* bare Ru(0001) versus β-Si3N4(0001) with 6.0 Cl and 6.0 NH per nm², initial uptake of RuO4 with no inhibitor, precursor at 10 Pa: transition-state theory on rev-vdW-DF2//r2SCAN+rVV10 (no better than guessing on published processes) (remark: this method missed its lab check on sticking probabilities; first steps on ideal surfaces, not a film's selectivity; this approach missed its lab check on selectivity; uptake on Ru(0001) may be too high; uptake on chlorinated Si3N4 may be too low) log10 of the uptake rate on Ru(0001) over that on chlorinated Si3N4 (150 °C) 22.5, log10 of the uptake rate on Ru(0001) over that on chlorinated Si3N4 (250 °C) 19.4